Task: estimate the r²SCAN+rVV10 result for tetragonal Sn3Pb (space group P-4m2, no. 115).
Answer: net spin moment 0.00 μB per atom

Q: What does r2SCAN give for tetragonal GaMnSi (space group P4/nmm, no. 129)?
A: The net spin moment is 0.75 μB per atom.

Task: estimate the r²SCAN+rVV10 result for orthorhombic Cs3OCl (space group Pnma, no. 62).
Answer: net spin moment 0.00 μB per atom

Task: estimate the r2SCAN result for hexagonal Pt2Si.
Answer: net spin moment 0.00 μB per atom

Q: What does r²SCAN+rVV10 give for Si2BP (space group I-42d)?
A: The net spin moment is 0.00 μB per atom.

Task: estimate the r2SCAN result for tetragonal Sc2SiTe (space group I41/amd, no. 141).
Answer: net spin moment 0.00 μB per atom

Task: estimate the r2SCAN result for hexagonal Ti3ZnN2 (space group P63/mmc, no. 194).
Answer: net spin moment 0.00 μB per atom

Q: What does HSE06 give for scheelite ZrGeO4?
A: The net spin moment is 0.00 μB per atom.

Task: estimate the r2SCAN result for rhombohedral Nb2Ti3Sr4O15 (space group R-3m, no. 166).
Answer: net spin moment 0.00 μB per atom

Q: What does r2SCAN give for orthorhombic Zn3Co2Hf3 (space group Cmcm, no. 63)?
A: The net spin moment is 0.00 μB per atom.

Task: estimate the HSEsol result for Cs4PrSc3P8S28 (space group C2) (remark: 4f moments left out).
Answer: net spin moment 0.00 μB per atom

Q: What does r2SCAN give for rhombohedral YCsSe2 (space group R-3m, no. 166)?
A: The net spin moment is 0.00 μB per atom.